First-principles data

We ran DFT (r2SCAN) on Mg$_{3}$PdAu$_{2}$Ga$_{3}$ (11$\bar{2}$1) [No. 189] (Pd-terminated, with Ga beneath and, on the other side, terminated by 2 Au, with 2 Mg beneath) and found that its average surface energy of the two slab faces is 0.91 J/m² and its mean tensile surface stress averaged over in-plane directions is 1.1 N/m.
When Tm$_{2}$Mn$_{3}$Si$_{5}$ (110) [No. 128] (Si-terminated, with Mn beneath and, on the other side, Tm-terminated, with Mn beneath) is calculated with DFT (r2SCAN), the average surface energy of the two slab faces is 1.77 J/m² and the mean tensile surface stress averaged over in-plane directions is 1.3 N/m.
We ran DFT (r2SCAN) on the (0001) surface of LaNiIn [P-62m] (ending in Ni2In3 over La3Ni and, on the other side, ending in La3Ni over Ni2In3) and found that its average surface energy of the two slab faces is 1.22 J/m² and its mean tensile surface stress averaged over in-plane directions is 0.9 N/m.
We ran DFT (r2SCAN) on the (001) surface of Si2BP [I-42d] (ending in half a plane of BP over 2 Si) and found that its average surface energy of the two slab faces is 1.91 J/m² and its mean tensile surface stress averaged over in-plane directions is 2.0 N/m.
When MnRh$_{5}$Al$_{4}$ (001) [No. 123] (Mn-terminated, with Rh beneath and, on the other side, Rh-terminated, with Al beneath) is calculated with DFT (r2SCAN), the average surface energy of the two slab faces is 2.24 J/m² and the mean tensile surface stress averaged over in-plane directions is 1.8 N/m.
We ran DFT (r2SCAN) on MnV$_{5}$O$_{12}$ (110) [No. 5] (O-terminated, with V beneath and, on the other side, O-terminated, with MnO beneath) and found that its average surface energy of the two slab faces is 0.54 J/m² and its mean tensile surface stress averaged over in-plane directions is 1.2 N/m.
We ran DFT (r2SCAN) on MnRhAs (11$\bar{2}$1) [No. 189] (terminated by 2 As, with 2 Mn beneath and, on the other side, RhAs-terminated, with Mn beneath) and found that its average surface energy of the two slab faces is 1.05 J/m² and its mean tensile surface stress averaged over in-plane directions is 1.9 N/m.
We ran DFT (r2SCAN) on LaPt$_{4}$In (111) [No. 216] (terminated by half a plane of In, with Pt beneath and, on the other side, terminated by half a plane of In, with 3 Pt beneath) and found that its average surface energy of the two slab faces is 1.32 J/m² and its mean tensile surface stress averaged over in-plane directions is 1.7 N/m.